crystal, symmetry, functional, lowest optical phonon at the zone centre (negative if imaginary) [cm⁻¹]
AlB2-type TaB₂, "P6/mmm, No. 191", PET-OMat-S (machine-learned potential), 394.5
rhombohedral Mo₂TaC₂, "R3̄m, No. 166", SevenNet-l3i5 (machine-learned potential), 115.5